Relaxed structures from a DFT study of Mo on Si's site at the C core of the 90° Shockley partial in SiC (F-43m)

They can include metastable forms and reference structures, such as a clean host or a free molecule. Learned potentials proposed many of the starting structures, and made any amorphous part.

The defect in the dipole's cell (C288MoSi287), relaxed in r2SCAN:
576
Lattice="15.0888 -15.1411 0.0158 16.9147 15.1411 -0.0209 0 0 12.3218" pbc="T T T"
C 15.709 -12.926 0.022
Si 17.459 -12.288 0.02
C 12.061 -10.405 0.018
C 17.393 -10.402 0.012
Si 13.843 -9.773 0.016
C 8.447 -7.87 0.018
C 13.825 -7.878 0.01
Si 15.609 -7.253 0.008
Si 10.246 -7.229 0.007
C 15.642 -5.362 0.005
Si 22.664 -4.835 0.006
Si 6.599 -4.692 0.015
Si 12.092 -4.709 0.003
C 27.805 -2.875 0.037
C 6.523 -2.802 0.011
C 12.195 -2.819 0.001
Si 2.87 -2.195 0.02
Si 14.035 -2.194 0.001
C 2.613 -0.308 0.043
C 14.299 -0.311 0.002
C 29.311 -0.323 0.015
Si 0.808 0.323 0.021
Si 27.476 0.281 0.036
Si 6.051 0.36 0.023
C 16.285 2.213 -0.005
C 27.27 2.188 0.015
Si 23.559 2.777 -0.003
Si 29.053 2.837 0.006
Si 12.827 2.902 -0.003
C 18.158 4.733 -0.003
C 23.559 4.696 0.007
C 12.868 4.769 0.002
Si 25.364 5.349 0.003
Si 14.63 5.383 -0.001
Si 19.955 5.351 -0.001
C 9.337 7.239 -0.009
C 14.633 7.262 0.004
C 19.969 7.251 0.001
Si 11.098 7.86 0.014
Si 16.398 7.892 0
Si 21.756 7.889 0.005
C 11.066 9.729 0.035
C 16.358 9.78 0.002
C 21.73 9.79 0
Si 12.806 10.384 0.016
Si 18.123 10.411 -0.001
C 18.024 12.3 -0.003
Si 14.443 12.926 0.007
Si 24.402 -2.401 0.061
C 24.438 -0.553 0.11
Si 10.916 0.503 0.138
Si 8.816 0.505 1.168
C 20.032 -10.372 1.532
C 16.489 -7.887 1.548
C 21.774 -7.89 1.534
Si 18.258 -7.259 1.544
Si 23.544 -7.298 1.545
C 23.531 -5.45 1.549
C 18.282 -5.379 1.542
C 12.968 -5.344 1.549
Si 20.054 -4.774 1.541
Si 9.367 -4.655 1.511
Si 14.773 -4.725 1.546
C 20.131 -2.896 1.535
C 14.88 -2.833 1.546
C 9.409 -2.729 1.451
Si 16.699 -2.203 1.536
Si 11.339 -2.147 1.527
C 22.21 -0.469 1.521
C 16.947 -0.317 1.523
Si 18.783 0.305 1.496
Si 30.174 0.319 1.546
C 3.262 2.227 1.542
C 13.651 2.223 1.538
C 18.977 2.196 1.521
C 8.451 2.318 1.468
Si 20.816 2.791 1.522
Si 4.984 2.9 1.522
Si 10.203 2.948 1.524
Si 15.429 2.853 1.536
C 15.497 4.741 1.538
C 20.857 4.702 1.534
C 26.273 4.71 1.546
C 10.221 4.796 1.535
Si 6.698 5.396 1.507
Si 11.989 5.386 1.54
Si 17.277 5.37 1.536
C 11.985 7.251 1.549
C 17.29 7.262 1.54
C 22.671 7.252 1.546
Si 13.743 7.884 1.544
Si 19.071 7.891 1.539
C 13.704 9.763 1.548
C 19.038 9.788 1.54
Si 15.455 10.404 1.542
Si 20.818 10.432 1.539
C 15.36 12.29 1.538
Si 17.102 12.934 1.536
C 16.887 14.825 1.534
C 13.057 -12.925 1.565
Si 14.819 -12.292 1.563
C 14.742 -10.402 1.556
Si 11.156 -9.776 1.56
Si 16.508 -9.772 1.552
C 11.139 -7.867 1.552
Si 7.547 -7.224 1.561
Si 12.937 -7.242 1.552
C 7.55 -5.293 1.551
Si 25.27 -4.805 1.602
C 3.822 -2.813 1.563
Si 21.904 -2.32 1.551
Si 26.924 -2.246 1.596
Si 5.608 -2.144 1.574
C 26.669 -0.394 1.601
C 5.336 -0.258 1.62
C 11.759 -0.296 1.589
Si 3.48 0.342 1.573
Si 13.503 0.332 1.556
C 24.478 2.222 1.58
Si 26.358 2.801 1.562
Si 22.661 5.328 1.554
C 25.211 -2.923 1.656
Mo 24.337 0.241 1.744
C 9.094 -0.275 2.895
Si 8.601 -2.101 3.024
Si 21.4 0.235 3.017
Si 7.581 2.945 3.017
C 7.582 4.798 3.042
C 15.717 -12.925 3.103
Si 17.467 -12.288 3.102
C 12.067 -10.402 3.1
C 17.397 -10.404 3.092
Si 13.846 -9.771 3.096
Si 19.151 -9.765 3.083
C 8.445 -7.875 3.1
C 13.828 -7.878 3.091
C 19.129 -7.895 3.083
Si 15.611 -7.253 3.088
Si 20.893 -7.284 3.078
Si 10.241 -7.221 3.089
C 15.644 -5.364 3.085
C 20.896 -5.43 3.081
C 10.257 -5.295 3.074
Si 22.661 -4.862 3.09
Si 12.081 -4.698 3.089
Si 17.428 -4.737 3.082
Si 6.651 -4.634 3.097
C 22.659 -3.045 3.091
C 27.838 -2.89 3.109
C 12.164 -2.801 3.096
C 17.531 -2.849 3.077
C 6.644 -2.668 3.097
Si 2.864 -2.197 3.097
Si 14.024 -2.187 3.088
Si 19.323 -2.23 3.072
C 2.624 -0.307 3.098
C 14.299 -0.304 3.107
C 19.568 -0.341 3.05
C 29.352 -0.32 3.085
Si 0.825 0.324 3.089
Si 10.867 0.349 3.091
Si 16.109 0.325 3.079
Si 27.518 0.293 3.077
C 21.688 2.142 3.079
C 11.018 2.239 3.058
C 16.291 2.214 3.071
C 27.283 2.197 3.099
C 5.824 2.349 3.073
Si 18.095 2.84 3.063
Si 29.061 2.842 3.087
Si 12.792 2.858 3.072
C 12.847 4.74 3.078
C 18.163 4.735 3.072
C 23.561 4.675 3.112
Si 25.365 5.342 3.092
Si 9.344 5.398 3.07
Si 14.619 5.368 3.077
Si 19.961 5.355 3.073
C 9.338 7.251 3.077
C 14.626 7.251 3.081
C 19.979 7.263 3.077
Si 11.101 7.861 3.088
Si 16.394 7.887 3.08
Si 21.772 7.906 3.082
C 11.079 9.722 3.105
C 16.355 9.775 3.08
C 21.761 9.83 3.078
Si 12.82 10.376 3.092
Si 18.12 10.409 3.079
C 18.021 12.298 3.076
Si 14.464 12.927 3.079
Si 6.014 0.499 3.222
Si 23.551 2.745 3.175
Si 24.329 -2.346 3.271
C 23.82 -0.58 3.829
Si 8.107 0.509 4.254
C 22.295 -0.521 4.436
Si 14.821 -12.294 4.646
C 14.742 -10.404 4.638
C 20.031 -10.367 4.633
Si 11.157 -9.77 4.639
Si 16.509 -9.773 4.633
C 11.142 -7.865 4.629
C 16.489 -7.887 4.629
C 21.778 -7.887 4.619
Si 18.258 -7.258 4.623
Si 23.547 -7.29 4.634
Si 7.544 -7.226 4.639
Si 12.938 -7.242 4.629
C 18.282 -5.381 4.622
C 23.545 -5.439 4.639
C 7.548 -5.297 4.636
C 12.97 -5.347 4.624
Si 20.054 -4.776 4.619
Si 9.364 -4.658 4.627
Si 14.773 -4.727 4.624
C 20.123 -2.905 4.617
C 3.804 -2.831 4.631
C 14.882 -2.838 4.622
C 9.401 -2.731 4.622
Si 21.891 -2.345 4.61
Si 26.965 -2.267 4.644
Si 16.694 -2.204 4.616
Si 5.573 -2.145 4.635
C 26.766 -0.373 4.604
C 16.939 -0.318 4.612
Si 13.439 0.343 4.644
Si 18.744 0.311 4.588
Si 30.194 0.318 4.622
C 3.256 2.227 4.632
C 13.639 2.225 4.616
C 18.957 2.203 4.604
C 8.441 2.318 4.551
Si 15.427 2.85 4.611
Si 20.785 2.812 4.603
Si 26.357 2.819 4.65
Si 4.981 2.906 4.626
Si 10.197 2.901 4.597
C 15.494 4.738 4.616
C 20.846 4.716 4.615
C 26.286 4.722 4.63
C 10.217 4.766 4.605
Si 22.651 5.339 4.637
Si 6.7 5.395 4.594
Si 11.984 5.375 4.619
Si 17.276 5.366 4.613
C 11.983 7.244 4.626
C 17.288 7.258 4.618
C 22.667 7.258 4.624
Si 13.744 7.874 4.623
Si 19.069 7.886 4.618
C 13.71 9.749 4.626
C 19.034 9.781 4.617
Si 15.458 10.4 4.622
Si 20.812 10.423 4.617
C 15.368 12.288 4.62
Si 17.111 12.933 4.619
C 16.914 14.827 4.617
C 13.056 -12.928 4.651
Si 25.3 -4.828 4.672
C 25.287 -2.983 4.72
Si 11.295 -2.15 4.652
C 5.163 -0.283 4.689
C 11.578 -0.267 4.694
Si 3.419 0.334 4.658
C 24.576 2.136 4.719
Si 25.007 0.24 4.957
C 7.825 -0.284 5.965
Si 21.483 0.248 6.026
Si 19.323 -2.225 6.143
Si 8.318 -2.136 6.097
C 19.613 -0.342 6.092
Si 16.095 0.324 6.146
Si 27.572 0.266 6.134
C 21.689 2.153 6.12
Si 18.085 2.842 6.145
Si 7.59 2.93 6.104
C 7.581 4.785 6.128
Si 9.346 5.382 6.145
C 15.716 -12.925 6.189
Si 17.464 -12.285 6.184
C 12.058 -10.408 6.181
C 17.398 -10.398 6.174
Si 13.841 -9.774 6.178
Si 19.15 -9.746 6.166
C 8.443 -7.875 6.18
C 13.824 -7.88 6.172
C 19.137 -7.873 6.164
Si 15.608 -7.253 6.169
Si 20.906 -7.261 6.159
Si 10.241 -7.234 6.169
C 15.641 -5.363 6.166
C 20.925 -5.388 6.161
C 10.27 -5.323 6.154
Si 22.699 -4.796 6.174
Si 6.598 -4.692 6.176
Si 12.089 -4.711 6.164
Si 17.427 -4.736 6.161
C 22.752 -2.913 6.172
C 27.844 -2.913 6.182
C 6.522 -2.802 6.172
C 12.193 -2.82 6.162
C 17.528 -2.847 6.157
Si 2.873 -2.196 6.184
Si 14.031 -2.194 6.161
C 2.622 -0.309 6.211
C 14.295 -0.311 6.161
C 29.369 -0.333 6.163
Si 0.823 0.323 6.192
Si 6.051 0.36 6.185
C 16.282 2.214 6.153
C 27.275 2.164 6.185
C 5.876 2.254 6.15
C 11.075 2.346 6.152
Si 23.543 2.757 6.2
Si 29.052 2.836 6.174
Si 12.827 2.901 6.157
C 18.156 4.734 6.155
C 23.551 4.685 6.175
C 12.868 4.768 6.16
Si 25.353 5.338 6.167
Si 14.63 5.382 6.159
Si 19.952 5.353 6.156
C 9.341 7.235 6.153
C 14.633 7.26 6.164
C 19.967 7.252 6.16
Si 11.104 7.849 6.172
Si 16.398 7.89 6.161
Si 21.755 7.889 6.163
C 11.081 9.708 6.196
C 16.359 9.777 6.164
C 21.729 9.791 6.159
Si 12.824 10.359 6.169
Si 18.124 10.409 6.161
C 18.028 12.298 6.161
Si 14.469 12.912 6.163
Si 24.522 -2.325 6.302
Si 10.917 0.502 6.298
C 25.064 -0.506 6.762
Si 8.817 0.504 7.329
C 26.581 -0.49 7.523
C 9.409 -2.729 7.612
C 22.135 -0.388 7.611
C 8.452 2.316 7.628
C 13.057 -12.931 7.728
Si 14.818 -12.294 7.726
C 14.74 -10.404 7.718
C 20.032 -10.371 7.694
Si 11.133 -9.799 7.719
Si 16.508 -9.772 7.713
C 11.13 -7.882 7.712
C 16.49 -7.885 7.708
C 21.775 -7.89 7.695
Si 12.93 -7.25 7.712
Si 18.26 -7.254 7.704
Si 23.546 -7.304 7.704
Si 7.544 -7.224 7.721
C 23.54 -5.458 7.709
C 18.287 -5.373 7.701
C 7.548 -5.293 7.712
C 12.964 -5.349 7.71
Si 20.061 -4.76 7.698
Si 9.366 -4.656 7.672
Si 14.769 -4.728 7.707
C 20.137 -2.876 7.688
C 3.821 -2.813 7.726
C 14.873 -2.835 7.707
Si 21.91 -2.281 7.689
Si 26.957 -2.328 7.726
Si 16.689 -2.204 7.695
Si 5.608 -2.144 7.736
Si 11.338 -2.148 7.689
C 16.932 -0.318 7.683
Si 3.482 0.342 7.74
Si 13.504 0.331 7.718
Si 18.754 0.309 7.651
Si 30.173 0.315 7.707
C 3.264 2.227 7.705
C 13.651 2.223 7.699
C 18.962 2.198 7.681
Si 26.269 2.731 7.715
Si 20.795 2.802 7.679
Si 4.985 2.9 7.684
Si 10.203 2.945 7.684
Si 15.43 2.852 7.698
C 15.497 4.741 7.7
C 20.848 4.709 7.694
C 26.244 4.671 7.703
C 10.222 4.792 7.696
Si 22.653 5.336 7.713
Si 6.698 5.396 7.668
Si 11.991 5.38 7.701
Si 17.277 5.369 7.698
C 11.989 7.241 7.71
C 17.289 7.261 7.702
C 22.666 7.258 7.705
Si 13.745 7.877 7.708
Si 19.07 7.89 7.701
C 13.708 9.755 7.715
C 19.038 9.787 7.703
Si 15.457 10.399 7.707
Si 20.818 10.432 7.701
C 15.364 12.284 7.706
Si 17.104 12.931 7.702
C 16.886 14.823 7.704
Si 25.288 -4.849 7.768
C 25.26 -3.009 7.843
C 5.337 -0.258 7.783
C 11.76 -0.297 7.75
C 24.376 2.11 7.783
Si 23.881 0.232 7.953
C 9.094 -0.276 9.057
Si 19.15 -9.765 9.244
C 19.129 -7.894 9.243
Si 15.607 -7.256 9.247
Si 20.892 -7.283 9.237
Si 10.237 -7.224 9.248
C 15.641 -5.366 9.244
C 20.895 -5.427 9.237
C 10.256 -5.297 9.235
Si 22.661 -4.861 9.237
Si 12.08 -4.7 9.25
Si 17.426 -4.737 9.24
C 22.663 -3.037 9.221
C 17.526 -2.85 9.234
Si 19.314 -2.228 9.225
Si 8.601 -2.101 9.185
C 19.542 -0.339 9.208
C 29.265 -0.332 9.208
Si 16.109 0.325 9.246
Si 21.334 0.26 9.157
Si 27.396 0.268 9.172
C 11.019 2.238 9.22
C 16.29 2.213 9.236
C 21.661 2.153 9.24
C 27.245 2.169 9.236
C 5.825 2.348 9.235
Si 18.093 2.839 9.23
Si 29.036 2.824 9.235
Si 7.581 2.942 9.177
Si 12.793 2.857 9.235
C 12.848 4.738 9.242
C 18.162 4.734 9.236
C 7.581 4.795 9.202
Si 25.353 5.338 9.245
Si 9.344 5.393 9.231
Si 14.619 5.368 9.241
Si 19.96 5.355 9.238
C 9.338 7.244 9.236
C 14.625 7.251 9.248
C 19.978 7.263 9.24
Si 16.393 7.886 9.244
Si 21.77 7.909 9.243
C 16.353 9.774 9.247
C 21.761 9.831 9.239
Si 18.119 10.408 9.243
C 18.018 12.297 9.242
Si 14.451 12.92 9.239
C 15.716 -12.926 9.265
Si 17.466 -12.288 9.263
C 12.052 -10.417 9.257
C 17.395 -10.405 9.253
Si 13.836 -9.78 9.255
C 8.442 -7.876 9.258
C 13.823 -7.885 9.251
Si 6.651 -4.634 9.258
C 27.829 -2.893 9.282
C 12.164 -2.802 9.258
C 6.645 -2.668 9.258
Si 2.861 -2.198 9.261
Si 14.023 -2.188 9.251
C 2.619 -0.308 9.264
C 14.3 -0.305 9.272
Si 0.815 0.323 9.256
Si 10.868 0.348 9.253
Si 23.525 2.778 9.298
C 23.545 4.695 9.27
Si 11.105 7.842 9.254
C 11.085 9.692 9.276
Si 12.816 10.365 9.26
Si 24.344 -2.36 9.364
Si 6.015 0.498 9.384
C 23.825 -0.524 9.723
Si 8.108 0.509 10.416
C 22.314 -0.528 10.52
Si 21.887 -2.357 10.74
C 8.441 2.318 10.713
C 13.038 -12.933 10.8
Si 14.81 -12.3 10.802
C 14.735 -10.409 10.796
C 20.029 -10.37 10.793
Si 11.156 -9.771 10.797
Si 16.504 -9.776 10.793
C 11.142 -7.865 10.788
C 16.485 -7.89 10.788
C 21.773 -7.892 10.777
Si 18.255 -7.261 10.783
Si 23.542 -7.298 10.789
Si 7.545 -7.224 10.798
Si 12.937 -7.243 10.789
C 18.278 -5.382 10.78
C 23.531 -5.448 10.791
C 7.549 -5.296 10.797
C 12.971 -5.348 10.785
Si 20.049 -4.78 10.775
Si 25.286 -4.841 10.819
Si 9.364 -4.658 10.787
Si 14.774 -4.727 10.785
C 25.248 -2.992 10.848
C 20.118 -2.903 10.764
C 3.804 -2.832 10.793
C 14.885 -2.839 10.784
C 9.402 -2.731 10.783
Si 26.924 -2.26 10.812
Si 16.698 -2.205 10.779
Si 5.572 -2.145 10.796
Si 11.296 -2.15 10.813
C 26.69 -0.36 10.774
C 16.949 -0.319 10.782
Si 3.418 0.333 10.819
Si 13.44 0.343 10.808
Si 18.759 0.31 10.765
Si 30.125 0.314 10.774
C 3.255 2.226 10.792
C 13.64 2.225 10.78
C 18.96 2.201 10.774
C 24.558 2.17 10.827
Si 15.428 2.849 10.776
Si 20.787 2.806 10.774
Si 26.347 2.827 10.794
Si 4.98 2.905 10.786
Si 10.197 2.901 10.759
C 15.495 4.738 10.78
C 20.847 4.713 10.783
C 26.284 4.725 10.784
C 10.217 4.766 10.767
Si 6.698 5.391 10.753
Si 11.984 5.373 10.784
Si 17.277 5.366 10.778
Si 22.648 5.351 10.794
C 11.983 7.24 10.795
C 17.289 7.257 10.782
C 22.665 7.265 10.787
Si 13.741 7.878 10.79
Si 19.069 7.886 10.781
C 13.702 9.758 10.799
C 19.034 9.78 10.78
Si 15.452 10.405 10.788
Si 20.812 10.422 10.779
C 15.352 12.295 10.786
Si 17.097 12.935 10.781
C 16.871 14.827 10.771
C 5.162 -0.284 10.85
C 11.579 -0.266 10.856
Si 24.915 0.301 10.898
C 7.826 -0.284 12.126
Si 21.586 0.219 12.221
Si 19.145 -9.752 12.326
C 19.128 -7.883 12.324
Si 20.895 -7.276 12.318
C 20.9 -5.413 12.319
C 10.273 -5.32 12.315
Si 17.429 -4.737 12.323
C 22.674 -2.982 12.317
C 17.537 -2.848 12.318
Si 19.338 -2.23 12.308
Si 8.319 -2.136 12.258
C 19.663 -0.347 12.265
Si 16.101 0.324 12.312
C 21.724 2.137 12.289
C 5.876 2.253 12.31
C 11.075 2.347 12.314
Si 18.089 2.84 12.312
Si 7.59 2.931 12.265
C 7.58 4.786 12.288
Si 9.345 5.385 12.306
